At the ωB97M-V//r2SCAN+rVV10 level, the reaction Ru(tmm)(CO)3 → Ru(tmm)(CO)2* + CO (Ru(tmm)(CO)3 = tricarbonyl(trimethylenemethane)ruthenium) at a full inhibitor layer of bis(dimethylamino)dimethylsilane (bound by SiMe2(NMe2)2 + H* → SiC4H12N* + C2H7N; 2.0 per nm²) on β-Si3N4(0001) with 6.0 OH and 6.0 NH per nm² (1.50 nm² cell) (remark: not checked against measurements; from a constrained structure, not a true saddle; the slab has a lower form) shows an apparent activation energy relative to the separated reactants of 2.90 eV, a reaction barrier from the adsorbed state of 3.32 eV and a shift of the transition-state energy by the inhibitor, inhibited less uninhibited surface, each at its best site of 1.86 eV.

At the optB88-vdW//r2SCAN+rVV10 level, the reaction Mo(PhEt)2 → C16H19Mo* + H* (by C-H scission; Mo(PhEt)2 = bis(ethylbenzene)molybdenum) on clean (0001) surface of ruthenium (1.01 nm² surface unit cell) (remark: r2SCAN+rVV10 missed its lab check on barriers; a structure isn't fully relaxed; crowded by its periodic images) shows an apparent activation energy relative to the separated reactants of -2.48 eV.

At the r2SCAN+rVV10 level, the reaction O-[C4H12NSi]* + HfCp2Me2 → O-Hf(C5H5)2Me* + [C4H12NSi]Me (HfCp2Me2 = bis(cyclopentadienyl)dimethylhafnium) at a full inhibitor layer of bis(dimethylamino)dimethylsilane (bound by SiMe2(NMe2)2 + H* → SiC4H12N* + C2H7N; 2.1 per nm²) on non-crystalline SiO2 with 4.1 surface OH groups per square nanometer (1.45 nm² surface unit cell) (remark: not checked against measurements; a higher saddle may lie on the way; from a constrained structure, not a true saddle; one patch of a glass that a learned potential made; the slab has a lower form) shows an apparent activation energy relative to the separated reactants of 1.95 eV and a reaction barrier from the adsorbed state of 2.79 eV.

According to rev-vdW-DF2//r2SCAN+rVV10, the reaction Mo(NtBu)2(NMe2)2 → Mo(NtBu)2(NMe2)* + NMe2* (Mo(NtBu)2(NMe2)2 = bis(tert-butylimido)bis(dimethylamido)molybdenum) at a full inhibitor layer of aniline (bound by aniline → C6H6N* + ½ H2; 2.0 per nm²) on clean (110) surface of tungsten (1.48 nm² surface unit cell) (remark: not checked against measurements; an unconfirmed saddle) has an apparent activation energy relative to the separated reactants of 0.32 eV, a reaction barrier from the adsorbed state of 1.27 eV and a shift of the transition-state energy by the inhibitor, inhibited less uninhibited surface, each at its best site of 5.07 eV.